Ca2LaBiO6 (calcium lanthanum bismuth oxide) (space group C2/m) by r2SCAN => hole effective mass m_h* harmonically averaged over directions 1.574 m_e
B2Ba2O6Sr (space group R-3m) by AM05 (remark: doubtful) => hole effective mass m_h* harmonically averaged over directions 1.685 m_e
In2GaAl3N6 (indium gallium aluminum nitride) (space group P3m1) by r2SCAN => hole effective mass m_h* harmonically averaged over directions 0.708 m_e
Cl4Ir4OS3 (space group P3m1) by LDA => hole effective mass m_h* harmonically averaged over directions 1.264 m_e
K2PbSe2 (potassium lead selenide) (space group P-3m1) by TASK (remark: doubtful) => hole effective mass m_h* harmonically averaged over directions 1.877 m_e
K5RbOTe2 (space group I4mm) by r2SCAN (remark: doubtful) => hole effective mass m_h* harmonically averaged over directions 0.787 m_e
InGaS2 (indium gallium sulfide) (space group Pmn21) by PBEsol+D3(BJ) => hole effective mass m_h* harmonically averaged over directions 0.445 m_e
BaN2Si (space group I-42d) by r2SCAN+rVV10 => hole effective mass m_h* harmonically averaged over directions 0.741 m_e